compound & system & theory & remark & average reaction energy per molecule [eV] & re-adsorption reaction energy of the least strongly bound molecule [eV] \\
\hline
amorphous Al$_{2}$O$_{3}$ with 7.2 OH/nm² & full inhibitor layer of aniline (bound by aniline + OH* → C6H6N* + H2O), 1.11 nm² supercell, coverage of 4.5 molecules/nm² & r²SCAN+rVV10 & this method missed its lab check on layers' densities and losses; one patch of a glass that a learned potential made; the full layer is unfavourable at 200 °C and 100 Pa; the slab has a lower form & 0.34 & 0.45 \\
amorphous InGaZnO$_{4}$ with 6.9 OH/nm² & full inhibitor layer of butanethiol (bound by BuSH + OH* → C4H9S* + H2O), 1.16 nm² supercell, coverage of 5.2 molecules/nm² & rev-vdW-DF2//r²SCAN+rVV10 & r2SCAN+rVV10 missed its lab check on layers' densities and losses; one patch of a glass that a learned potential made; the slab has a lower form & -0.48 & -0.12 \\
bare W(110) & full inhibitor layer of imidazole (bound by imidazole → C3H3N2* + ½ H2), 1.48 nm² cell, 6.1 molecules per nm² & optB88-vdW//r²SCAN+rVV10 & r2SCAN+rVV10 missed its lab check on layers' densities and losses & -1.65 & -1.23 \\
TiN(100) (clean surface) & full inhibitor layer of 1-octanethiol (bound by OctSH → C8H17S* + ½ H2), 1.78 nm² supercell, coverage of 5.6 molecules/nm² & r²SCAN+rVV10 & this method missed its lab check on layers' densities and losses; the layer may not be full & -1.81 & -1.98 \\
bare Cu(111) surface & full inhibitor layer of methanethiol (bound by MeSH → CH3S* + ½ H2), 1.48 nm² supercell, coverage of 6.1 molecules/nm² & rev-vdW-DF2//r²SCAN+rVV10 & r2SCAN+rVV10 missed its lab check on layers' densities and losses & -1.02 & -1.03 \\
La$_{2}$O$_{3}$(0001) (hexagonal, hydroxylated, 10.0 OH/nm²) & full inhibitor layer of aniline (bound by aniline + OH* → C6H6N* + H2O), 1.20 nm² supercell, coverage of 3.3 molecules/nm² & optB88-vdW//r²SCAN+rVV10 & r2SCAN+rVV10 missed its lab check on layers' densities and losses; sensitive to the site; the full layer is unfavourable at 200 °C and 100 Pa; the slab has a lower form & 0.32 & 0.60 \\
hydroxylated monoclinic ZrO2(-111), with 4.5 bridging OH per nm² & full inhibitor layer of acetic acid (bound by AcOH + OH* → C2H3O2* + H2O), 1.33 nm² cell, 4.5 molecules per nm² & rev-vdW-DF2//r²SCAN+rVV10 & r2SCAN+rVV10 missed its lab check on layers' densities and losses & -0.72 & -0.17 \\
bare Ru(0001) surface & full inhibitor layer of thiophene (bound by thiophene → C4H4S*), 1.57 nm² supercell, coverage of 2.5 molecules/nm² & rev-vdW-DF2//r²SCAN+rVV10 & r2SCAN+rVV10 missed its lab check on layers' densities and losses; a denser layer of further products may form & -3.34 & -2.35 \\
bare Pt(111) surface & full inhibitor layer of aniline (bound by aniline → aniline*), 1.67 nm² supercell, coverage of 1.8 molecules/nm² & optB88-vdW//r²SCAN+rVV10 & r2SCAN+rVV10 missed its lab check on layers' densities and losses & -1.71 & -1.24 \\
model native oxide of Cu: Cu$_{2}$O(100), bridging OH coverage 5.6 per nm² & full inhibitor layer of butanal (bound by butanal → C4H8O*), 1.43 nm² supercell, coverage of 5.6 molecules/nm² & r²SCAN+rVV10 & this method missed its lab check on layers' densities and losses; sensitive to the site; this layer may not form & -0.50 & 0.12 \\
amorphous SiO2 with 4.1 OH per nm² & full inhibitor layer of trimethoxy(propyl)silane (bound by Si(nPr)(OMe)3 + H* → SiC5H13O2* + CH4O), 1.45 nm² cell, 2.8 molecules per nm² & ωB97M-V//r²SCAN+rVV10 & r2SCAN+rVV10 missed its lab check on layers' densities and losses; one patch of a glass that a learned potential made; the slab has a lower form; this layer may not form & -0.79 & -0.87 \\
bare Mo(110) surface & full inhibitor layer of isopropanol (bound by iPrOH → C3H7O* + ½ H2), 1.54 nm² supercell, coverage of 3.9 molecules/nm² & optB88-vdW//r²SCAN+rVV10 & r2SCAN+rVV10 missed its lab check on layers' densities and losses; the full layer's count is a toss-up & -1.90 & -1.65 \\
amorphous HfO$_{2}$ with 6.7 OH/nm² & full inhibitor layer of HCOOH (bound by HCOOH + OH* → CHO2* + H2O), 1.19 nm² supercell, coverage of 6.7 molecules/nm² & optB88-vdW//r²SCAN+rVV10 & r2SCAN+rVV10 missed its lab check on layers' densities and losses; one patch of a glass that a learned potential made & -0.35 & 0.17 \\
amorphous Si3N4 with 4.3 NH2 and 4.3 NH per nm² & full inhibitor layer of methanethiol (bound by MeSH + NH2* → CH3S* + NH3), 1.16 nm² cell, 3.4 molecules per nm² & optB88-vdW//r²SCAN+rVV10 & r2SCAN+rVV10 missed its lab check on layers' densities and losses; one patch of a glass that a learned potential made; the slab has a lower form; this layer may not form & -0.16 & -0.05 \\
amorphous WO$_{3}$ with 4.1 OH/nm² (model of the native oxide on W) & full inhibitor layer of 3-hexyne (bound by hexyne + H* → C6H11*), 1.46 nm² supercell, coverage of 2.7 molecules/nm² & HSE06-D3(BJ)//r²SCAN+rVV10 & r2SCAN+rVV10 missed its lab check on layers' densities and losses; one patch of a glass that a learned potential made & -1.72 & -1.37 \\
Si$_{0.5}$Ge$_{0.5}$(100)-2×1 surface with one hydrogen atom bonded to each end of every dimer & full inhibitor layer of (dimethylamino)trimethylsilane (bound by SiMe3(NMe2) + H* → SiC3H9* + C2H7N), 1.22 nm² supercell, coverage of 2.4 molecules/nm² & rev-vdW-DF2//r²SCAN+rVV10 & r2SCAN+rVV10 missed its lab check on layers' densities and losses; this layer may not form & 0.01 & 0.25 \\
amorphous TiO$_{2}$ with 4.1 OH/nm² & full inhibitor layer of butylphosphonic acid (bound by BuPO3H2 + OH* → PC4H10O3* + H2O), 1.46 nm² supercell, coverage of 3.4 molecules/nm² & HSE06-D3(BJ)//r²SCAN+rVV10 & r2SCAN+rVV10 missed its lab check on layers' densities and losses; one patch of a glass that a learned potential made & -1.42 & -1.06 \\
hydroxylated rutile SnO2(110), with 4.7 terminal OH and 4.7 bridging OH per nm² & full inhibitor layer of butanethiol (bound by BuSH + OH* → C4H9S* + H2O), 1.29 nm² cell, 3.1 molecules per nm² & HSE06-D3(BJ)//r²SCAN+rVV10 & r2SCAN+rVV10 missed its lab check on layers' densities and losses; this layer may not form & -0.44 & -0.34 \\
bare Ir(111) & full inhibitor layer of aniline (bound by aniline → aniline*), 1.59 nm² cell, 1.3 molecules per nm² & optB88-vdW//r²SCAN+rVV10 & r2SCAN+rVV10 missed its lab check on layers' densities and losses; one more molecule would fit & -1.96 & -1.71 \\